Calculated properties

Task: estimate the HISS result for an O vacancy with added H near the interface of SiO2 on the polar faces of 4H-SiC (in a-SiO2 0.9 Å from interface 1, the Si-face 4H-SiC(0001)/a-SiO2 interface) (remark: one site in one model; a metastable level in HSE06; the passivant doesn't stay bonded at the defect; the same calculation in HSE06 missed its lab check).
Answer: transition level above valence band of 4H-SiC (+3/+2) 1.05 eV

Q: What does PBE0-D3(BJ)//ωB97X-D3(BJ) give for the gas-phase dissociative ionization e⁻ + FeCpMe(CO) → FeMe(CO) + Cp⁺ + 2 e⁻ (remark: not checked against measurements)?
A: The thermochemical threshold energy at 0 K is 11.08 eV.

Task: estimate the ωB97M-V//ωB97X-D3(BJ) result for the gas-phase DEA reaction IrClBr3 + e⁻ → IrClBr2 + Br⁻ (remark: not checked against measurements; a ground state's spin is unsure).
Answer: thermochemical threshold energy at 0 K -1.61 eV

Q: What does r2SCAN give for missing O atom near the interface of amorphous ZrO2 with amorphous SiO2 (1.2 Å into the amorphous ZrO2 from interface 1, total charge 0, reaction: the O vacancy + H2 → 2 H on its cations) (remark: one path at one site in one model; the bonds that change differ from those named; the H2 is bound to the site; may include a change elsewhere in the stack; not checked against measurements)?
A: The energy of the initial state relative to the neutral site alone and H2 in the gas is 0.36 eV, the energy of the transition state relative to the neutral site alone and H2 in the gas is 0.43 eV and the energy of the final state relative to the neutral site alone and H2 in the gas is -1.21 eV.

Task: estimate the rev-vdW-DF2//r2SCAN+rVV10 result for the reaction SiH2(g) + Cl* → SiH2Cl* (insertion in a surface bond) at a surface Si atom on Si(110):Cl (1.25 nm² surface cell) (remark: not checked against measurements; a structure isn't fully relaxed; includes the strain of a crowded layer).
Answer: transition-state energy (relative to the separated reactants) -0.09 eV

Q: What does ωB97M-V/C-PCM//B3LYP-D4 with no outer waters give for [Bi(H2O)8]^3+ + NH2OH <=> [Bi(NH2OH)(H2O)7]^3+ + H2O (aqueous) (ligand, in any protonation state: hydroxylamine) (remark: the same calculation in ωB97M-V/SMD missed its lab check)?
A: The log10 of the binding constant at 25 °C is 4.5.

Q: What does RPBE//rev-vdW-DF2 give for the reaction C2* → 2 C* on Mo(110) precovered with 10.7 O per nm² (1.12 nm² cell) (remark: the layer has a lower arrangement that the search missed; the layer rearranges into a higher form than its reference, and a lower one may exist)?
A: The reverse activation barrier from the separately adsorbed products is 2.30 eV and the energy of the transition state less that on the clean surface, both relative to the gas is 1.30 eV.

Q: What does r2SCAN+rVV10 give for the BCl3/GaN(10-10) adsorption system with a bare substrate (associative (non-dissociative) adsorption at 1.01 nm⁻²) (remark: at best metastable, as a reacted form is lower in r2SCAN+rVV10)?
A: The shortest bond from adsorbate Cl to surface Ga is 2.84 Å and the largest change in B-Cl bond length on adsorption is -0.019 Å.

Task: estimate the HSE06 result for interstitial H near the a-HfO2/a-SiO2 interface (amorphous SiO2 layer, 2.3 Å away from interface 2, bonded to 1 oxygen when the charge is +1 and to 1 silicon when it is -1) (remark: one site in one model; the H stays a proton, with its electrons on the stack's own atoms).
Answer: net spin moment (charge state 0) 1 μB, length of the H atom's shortest bond, to O (charge state 0) 0.964 Å, intrinsic atomic orbital (IAO) charge of the H atom (charge state 0) 0.43 e and largest Hirshfeld spin of one atom, on Si (charge state 0) 0.49 μB

Q: What does harmonic transition-state theory on r2SCAN+rVV10//rev-vdW-DF2 give for the elementary step CH3CHC* + * → CH2CHC* + H* on Co(0001) (remark: the same calculation in rev-vdW-DF2 missed its lab check on barriers)?
A: The log10 of the forward rate constant in s⁻¹ (200 °C) is 3.6, the log10 of the forward rate constant in s⁻¹ (300 °C) is 5.1, the log10 of the forward rate constant in s⁻¹ (400 °C) is 6.3 and the log10 of the backward rate constant in s⁻¹ (300 °C, per site at unit coverages) is 3.5.

Task: estimate the PBE0-D3(BJ)//ωB97X-D3(BJ) result for the gas-phase dissociative ionization e⁻ + tBuI → tBu⁺ + I + 2 e⁻ (parent molecule: tert-butyl iodide).
Answer: thermochemical threshold energy at 0 K 8.94 eV

Task: estimate the RPBE//rev-vdW-DF2 result for oxygen adatom layer on the aluminum-terminated Al3Ta(110) surface (surface cell area 1.4 nm²) (remark: not checked against measurements; the surface itself rearranges; at best metastable in rev-vdW-DF2; may be far too high, as forms that rebuild the surface were set aside).
Answer: mean formation energy per adsorbate (22.2 per nm², against O2(g)) -3.56 eV